Calculated properties

With HSE, we obtain for a Ca-on-Y substitution in cubic Y2O3 (space group Ia-3, No. 206) (Y site, CN = 6 (O), d_avg = 2.28 Å, M = 2 μB (q = +1), 1 μB (q = 0)) (remark: the same atoms are lower as another defect; such energies were too low in their lab check) an Eem for electron capture at q = +1 (vertical, if radiative) of 4.09 eV.
With r2SCAN+rVV10, we obtain for rock salt-type ZnO:Na,Ga (16.7% Na, 16.7% Ga, relative to all cations) (0 GPa, Zn32Na8Ga8O48 quasirandom supercell, single configuration) an effective coordination of Zn atoms of 5.7, an average bond distance of Zn to its bonded neighbors of 2.125 angstrom, an effective coordination of Ga atoms of 5.8, an average bond distance of Ga to its bonded neighbors of 2.013 angstrom, an effective coordination of Na atoms of 5.9 and an average bond distance of Na to its bonded neighbors of 2.247 angstrom.
With r2SCAN with a full core hole, we obtain for an O atom (neighbours Zn at 2.04 Å (which has 5 O), In at 2.11 Å (6 O), In at 2.18 Å (3 O), In at 2.23 Å (6 O); 3.4 Å from the defect) at an O vacancy (charge 0; the missing O was bonded to 2 In and 2 Zn; nearest metals In at 1.4 Å, Zn at 1.7 Å, In at 2.6 Å, Zn at 2.7 Å and Zn at 3.0 Å) in amorphous In-Zn oxide (In:Zn = 1:1) (remark: such values missed their lab check; a learned potential made the glass; it may ionize in a larger cell) a ΔE_onset (O K-edge XAS, relative to the same atom without the defect) of -0.23 eV and a defect-induced shift of the same atom's O K-edge absorption centroid of 0.17 eV.
With RPBE-D3(0) on r2SCAN+rVV10 geometries, we obtain for one Br atom on free-standing graphene with a single C vacancy whose 3 rim atoms are replaced by N (remark: r2SCAN+rVV10 missed the one such barrier measured; bonds of the sheet break open; partly strain, at r2SCAN+rVV10's lattice constant) an energy at the translocation transition state referenced to the gas-phase atom of 5.29 eV, an energy at the penetration saddle point, ½ Br2 reference of 6.40 eV and a relative energy of the penetration transition state, pristine-sheet adatom reference of 6.09 eV.
With RPBE//rev-vdW-DF2, we obtain for Rh(PF3) adsorbed on the Rh(100) surface (remark: the same calculation in rev-vdW-DF2 missed its lab check; a ligand is bound by another atom than usual) a formation energy relative to Rh(s), HF(g), PH3(g) and H2(g) of -1.29 eV.
Calculations on the reaction O-ZnCl* + Sb(SiMe3)3 → O-Zn(Sb(SiMe3)2)* + SiMe3Cl (ligand swap with a co-reactant; following O-H* + ZnCl2 → O-ZnCl* + HCl; the grafted Zn is bonded to one O and one OH of the surface) on hydroxylated (101) surface of α-cristobalite SiO2, 4.9 OH nm⁻², all single silanols (surface supercell of 1.63 nm²) with ωB97M-V//r2SCAN+rVV10 (remark: not checked against measurements) yield an E_ads of the unreacted molecule (negative = bound) of -1.59 eV, a ΔE_rxn from the separated reactants to the separated products of -0.67 eV, an E_rxn at the most stable site found (separated products vs. separated reactants) of -0.76 eV, a reaction energy excluding product desorption (separated reactants to adsorbed products) of -1.29 eV and a product desorption energy of 0.62 eV.
With HSE, we obtain for the Mn interstitial in zircon-type ZrSiO4 (remark: a lower state may be missing; a charge may not be stable; the carriers may be the host's own; this method missed its lab check) a lowest stable defect charge state of -3 e.
Calculations on a vanadium-on-Zn substitution in sphalerite (ZnS) (total magnetic moment 2 μB for q = +1 and 3 μB for q = 0) with HISS + one-dimensional multiphonon theory with HSE06 coupling (remark: other routes probably dominate; such values missed their lab check badly, and real capture can be far faster) yield a direct multiphonon hole capture cross-section at 300 K, charge state 0 of 7e-24 cm².
With binary-encounter-Bethe (BEB) theory on G0W0 levels//ωB97X-D3(BJ), we obtain for gaseous SiF3Cl (name: chlorotrifluorosilane) (remark: not checked against measurements) a k_ion (Maxwellian electrons, kBT = 2 eV) of 3.5e-17 m³/s, a k_ion (Maxwellian electrons, kBT = 3 eV) of 5.2e-16 m³/s, a k_ion (Maxwellian electrons, kBT = 5 eV) of 5.3e-15 m³/s and a k_ion (Maxwellian electrons, kBT = 10 eV) of 3.9e-14 m³/s.
With HSE06-D3(BJ)//r2SCAN+rVV10, we obtain for the etch step (*N)2(*NH)Si(NH2) + HF(g) + NH3(g) → (*N)2SiF(NH2)···*NH2 + NH3(g) (HF adding across the Si-N back bond (to *NH), with NH3 as the proton's relay) on amorphous Si3N4 with 4.3 NH2 and 4.3 NH per nm² (at the Si that starts bonded to N at 1.71, N at 1.71, N at 1.81 and N at 1.85 Å, 1.16 nm² cell) (remark: r2SCAN+rVV10 missed its lab check on barriers; a higher saddle may lie on the way; a lower path may exist; its edge-sharing tetrahedra may be unusually reactive; one patch of a glass that a learned potential made; one site of one small amorphous model; other bonds change too; the saddle covers only a later part of the step; the saddle covers only part of the step; the surface is metastable, as it has a lower form) an Ea,rev (from adsorbed products) of 2.83 eV.
Calculations on aqueous [Hf(C2H5O2)(OH)5]²⁻ (octahedral, singlet, ligand bound by 1 alcohol O, protonated at alcohol O; ligand, in any protonation state: ethylene glycol) with ωB97M-V/SMD//B3LYP-D4 with no outer waters yield a HOMO energy of -9.162 eV, a lowest unoccupied molecular orbital (LUMO) energy (state may be diffuse) of 0.900 eV, a continuum solvation energy of -859.2 kJ/mol and a dipole moment about the center of mass of 2.62 D.
Calculations on hydrolysis of the Si–Ge bond in the SiGe cluster model Si(GeH3)(OH)2-GeH3 by H2O in aqueous solution (in neat water with 3 additional explicit waters, associative route) with ωB97M-V/C-PCM//B3LYP-D4 (remark: this method missed its lab check; ωB97M-V's barriers for Ge and SiGe are far above those from measured etch rates) yield a log10 of the Eyring rate constant per bond (s⁻¹) in pure water at 25 °C of -0.8.